When a 5-layer stack of WSe2 in AbA BcB AbA CaC AcA stacking (sites lettered from the bottom, anions in capitals) is calculated with HSE06 on r²SCAN+rVV10 geometries (remark: not checked against measurements), the theoretical electronic band gap is 1.62 eV. We ran DFT-LDA on (Mg, Sn)-codoped w-GaN with Mg on 8.33% and Sn on 8.33% of cation sites (cell and ions relaxed to zero stress, single Ga$_{40}$Mg$_4$Sn$_4$N$_{48}$ SQS cell) (remark: the same calculation in HSE06 missed its lab check) and found that its theoretical electronic band gap (counting any defect levels) is 1.39 eV. We ran r²SCAN+rVV10 on wurtzite ZnS, 180° domain wall, (31$\bar{4}$0) wall plane (IDB* model, kink interval 3½ cells, step mechanism: kink motion, biaxial strain (in the plane perpendicular to the polarization axis): +2%) (remark: not checked against measurements; small changes of the gap are unreliable) and found that its theoretical electronic band gap (of a single domain, on the supercell's k-mesh) is 2.67 eV, its theoretical electronic band gap (with the walls, on the supercell's k-mesh) is 2.65 eV, its valence band maximum referenced to the monodomain VBM is 0.03 eV and its change in conduction band minimum from the single-domain value is 0.02 eV. We ran HSE06 on r²SCAN+rVV10 geometries on Sc-doped monoclinic ZrO$_2$ (P21/c) with Sc on 6.25% of cation sites and charge-compensating vacancies on 1.56% of O sites (ε$_{xx}$ = ε$_{yy}$ = +1% referred to the polar phase's (111) plane, this phase's own lowest-energy orientation, one SQS realization, Zr$_{30}$Sc$_2$O$_{63}$) (remark: not checked against measurements) and found that its theoretical electronic band gap (counting any defect levels) is 5.02 eV. We ran HSE06 on r²SCAN+rVV10 geometries on Gd/Nb co-doped tetragonal ZrO$_2$ (P42/nmc) with 6.25% Gd and 6.25% Nb on the cation sites (cell and ions relaxed to zero stress, single Zr$_{28}$Gd$_2$Nb$_2$O$_{64}$ SQS cell) (remark: not checked against measurements; 4f levels left out) and found that its theoretical electronic band gap (counting any defect levels) is 4.85 eV. We ran r²SCAN+rVV10 on polar orthorhombic (Pca21) HfO2 with Si on 3.12% of the cation sites and Sn on 3.12% of the cation sites (stress-free, one quasi-random Hf30SiSnO64 cell) (remark: not checked against measurements) and found that its theoretical electronic band gap (counting any defect levels) is 4.48 eV. We ran HSE06 on r²SCAN+rVV10 geometries on wurtzite MgS, 180° domain wall, (21$\bar{3}$0) wall plane (IDB* model, kink interval 2½ cells, step mechanism: kink motion, biaxial strain (in the plane perpendicular to the polarization axis): -3%) (remark: not checked against measurements; small changes of the gap are unreliable) and found that its theoretical electronic band gap (of a single domain, on the supercell's k-mesh) is 4.63 eV, its theoretical electronic band gap (with the walls, on the supercell's k-mesh) is 4.69 eV, its valence band maximum referenced to the monodomain VBM is -0.02 eV and its change in conduction band minimum from the single-domain value is 0.03 eV. We ran DFT-LDA on polar orthorhombic ZrO$_2$ (space group Pca2_1) with 6.25% of the cations replaced by La and 6.25% by Ta ((001) thin film under 0% biaxial strain, one quasirandom Zr$_{28}$La$_2$Ta$_2$O$_{64}$ supercell) (remark: not checked against measurements) and found that its theoretical electronic band gap (counting any defect levels) is 3.59 eV. When charge-compensated Al-doped tetragonal Hf$_{0.5}$Zr$_{0.5}$O$_2$ (P42/nmc) with Al on 6.25% of cation sites and vacancies on 1.56% of O sites (ε$_{xx}$ = ε$_{yy}$ = -3% referred to the polar phase's (001) plane, this phase's own lowest-energy orientation, one SQS realization, Hf$_{15}$Zr$_{15}$Al$_2$O$_{63}$) is calculated with DFT (PBEsol) (remark: not checked against measurements; the tetragonal cell is distorted, and is tetragonal only on average), the theoretical electronic band gap (counting any defect levels) is 3.99 eV. When the noncentrosymmetric orthorhombic Pca2₁ polymorph of HfO$_2$ ((111)-oriented film, +3% biaxial strain) is calculated with HSE06 on r²SCAN+rVV10 geometries (remark: not checked against measurements), the theoretical electronic band gap is 6.09 eV. We ran r²SCAN+rVV10 on wurtzite AlN with Zn on 16.7% of the cation sites and Ti on 16.7% of the cation sites ((0001) film at 0% biaxial strain, one quasi-random Al32Zn8Ti8N48 cell) (remark: the same calculation in HSE06 missed its lab check) and found that its theoretical electronic band gap (counting any defect levels) is 1.57 eV. When HfO$_2$ (polar orthorhombic Pca2₁) doped with Sr on 3.12% of the cation sublattice and charge-balanced by vacancies on 1.56% of O sites (Hf$_{31}$SrO$_{63}$ SQS (one configuration), (001) film strained biaxially by -2%, collective polarization reversal, anions crossing the cation planes, Pbcm-mediated) is calculated with HSE06 on r²SCAN+rVV10 geometries, the theoretical electronic band gap (at the transition state) is 4.98 eV.